Computed values

According to Boltzmann equation in r2SCAN, CsHgGaSe₃ (C2/c, monoclinic) (temperature: 300) has a mean lattice thermal conductivity at 300 K by the Boltzmann equation in r2SCAN of 0.51 W/(m K), a lattice thermal conductivity in its worst direction at 300 K by the Boltzmann equation in r2SCAN of 0.26 W/(m K), a ratio of the best direction's lattice thermal conductivity to the worst's at 300 K by the Boltzmann equation in r2SCAN of 2.44, a mean width of the phonons, as a share of their frequency, in r2SCAN at 300 K of 5.0 % and a share of the lattice thermal conductivity that is tunnelling between modes in r2SCAN at 300 K of 35 %.
At the HSE06 with independent particles level, Hg₂CdS₃ (C2, monoclinic) (wavelength: 193) shows an absorption coefficient at 193 nm on HSE06's bands of 112.25 per μm and an electronic permittivity by independent particles on HSE06's bands of 5.69.
At the r2SCAN level, Ta₃W₂B₁₂ (R-3m, rhombohedral) shows a magnetic moment of 0.00 μB/atom.
At the G0W0@r2SCAN level, Mg₂ScAsSe₂ (P3m1, trigonal) shows a calculated band gap by G0W0 to which the spectrum is moved of 1.83 eV and a calculated band gap by G0W0 of 1.83 eV.
According to r2SCAN, CaMgSi4 (Immm) has a shear modulus of 34 GPa and a Young's modulus of 85 GPa.
According to r2SCAN, Ir4Si3As (Cmc21) has a spin polarisation of the current, negative for the minority spin of 0.00 %, a lowest plasma frequency of any direction of 1.64 eV, a highest plasma frequency of any direction of 5.21 eV, a resistivity times mean free path of 28.5 10⁻¹⁶ Ω m², a resistivity times mean free path, along the best axis of 12.9 10⁻¹⁶ Ω m² and a resistivity times mean free path, along the worst axis of 73.3 10⁻¹⁶ Ω m².
According to Boltzmann equation in PET-MAD, on a structure that the potential relaxed and DFT didn't, KBaSr3MgSbTe4 (P4/nmm) (temperature: 300) has a mean lattice thermal conductivity at 300 K by the Boltzmann equation in a learned potential of 4.02 W/(m K), a lattice thermal conductivity in its best direction at 300 K by the Boltzmann equation in a learned potential of 4.96 W/(m K), a lattice thermal conductivity in its worst direction at 300 K by the Boltzmann equation in a learned potential of 2.13 W/(m K), a ratio of the best direction's lattice thermal conductivity to the worst's at 300 K by the Boltzmann equation in a learned potential of 2.33, a mean lattice thermal conductivity with one isotope of each element at 300 K by the Boltzmann equation in a learned potential of 4.10 W/(m K) and a mean width of the phonons, as a share of their frequency, at 300 K by the Boltzmann equation in a learned potential of 1.38 %.
According to r2SCAN, the (0 0 1) face of NaPb₂LaSe₄ (Imma, orthorhombic) has a surface energy of 0.28 J/m2.
According to r2SCAN+rVV10, the (01-12) surface of YScO3 (R-3) has an ionization potential of 5.04 eV.
According to r2SCAN, LuCuO₂ (Pnma, orthorhombic) has a volume of 13.1 Å³/atom.
At the r2SCAN+rVV10 level, CuIn (P6₃/mmc, hexagonal) shows a volume of 18.3 Å³/atom.
According to r2SCAN, K2Pd2Ge (Immm) has a formation energy of -0.23 eV/atom.
According to a thermal average over PBEsol's bands (fitted to HSE06's), TmAgTe₂ (P-42₁m, tetragonal) (carriers: holes) has a holes' conductivity mass on HSE06's bands of 0.417 mₑ.
According to HSE06, tristrontium tungstate (P2₁/c, monoclinic) has a calculated band gap of 4.61 eV.
According to Meep, on r2SCAN, lutetium dodecaboride (Fm-3m, cubic) has a wire-grid extinction ratio at 365 nm of 23.9 dB and a wire-grid transmittance at 365 nm of 67 %.
According to r2SCAN, BaIrSi₃ (I4mm, tetragonal) has a volume of 19.4 Å³/atom.
According to r2SCAN, the (0 0 1) face of CoOs₂As₆ (P-1, triclinic) (spin-restricted) has a work function of 5.03 eV.
At the r2SCAN level, MgSnO₂F₂ (Pmma, orthorhombic) shows a density of 5.05 g/cm³ and a cohesive energy of 4.88 eV/atom.
At the HSE06 with spin-orbit coupling where it matters, averaged at 300 K level, rock-salt tin telluride shows a mean hole mass in HSE06 of 0.04 mₑ. Experiment gives it a hole mass of 0.13 m_e (cubic, first valence band).
At the r2SCAN+rVV10 level, the (10-17) face of NaMgN (R3m, rhombohedral) (remark: may be polar) shows a surface energy of 0.97 J/m2.
At the r2SCANh level, PrNdW₂N₆ (R3, rhombohedral) (remark: 4f levels left out) shows a calculated band gap of 2.24 eV.
According to r2SCAN, Ru₄RhPdAg₆Zn₃Ge₂Si (P4mm, tetragonal) has a formation energy of -0.24 eV/atom.
At the r2SCAN level, CrTi₂VO₅N (P1, triclinic) shows a formation energy of -2.63 eV/atom.
According to r2SCAN, CaGa₂Si₂As₂ (R-3m, rhombohedral) has a density of 4.15 g/cm³, an energy above competing phases of 11 meV/atom and a cohesive energy of 3.81 eV/atom.
According to r2SCAN, the (0 1 1) face of HgTa₃O₇F₃ (Amm2, orthorhombic) (remark: perhaps lowered by a distortion) has a surface energy of 1.03 J/m2.
According to strained cells' levels (r2SCAN, without spin-orbit coupling), SrCuScTe₃ (Cmcm, orthorhombic) (temperature: 600, bands: hse06, carriers: electrons, doping: 19) has an electrons' deformation potential of 1.0 eV.
At the DD-r2SCANH level, Rb₂Er(SeO₃)F₃ (R3m, rhombohedral) (remark: 4f levels left out) shows a calculated band gap of 8.51 eV.
At the PBEsol level, LiMgCuGa (F-43m, cubic) shows a density of 4.82 g/cm³, an energy above competing phases of 21 meV/atom and a states at Fermi level of 0.23 per eV per atom.
According to an index that was given by hand, fluorite-type cobalt disilicide (Fm-3m, cubic) (gap: HSE06) (remark: with an index that was given by hand) has a mask's difference in best focus between two pitches of 12.9 nm, a thickness for an optical density of 3 at 193 nm of 36 nm, a contrast of the mask's dense lines of 90.6 %, a film's refractive index n at 193 nm of 1.11 and a film's extinction coefficient k at 193 nm of 3.02.
At the r2SCAN level, ScZrMoTc₃ (R3m, rhombohedral) shows a shear modulus of 38 GPa and a Young's modulus of 106 GPa.
At the r2SCAN+rVV10 level, CdZnAs₄ (P4₁, tetragonal) shows a density of 5.30 g/cm³, an energy above competing phases of 25 meV/atom and a cohesive energy of 2.68 eV/atom.
At the r2SCANh level, IrTa₃O₉ (P6₃22, hexagonal) shows a magnetic moment of 0.00 μB/atom.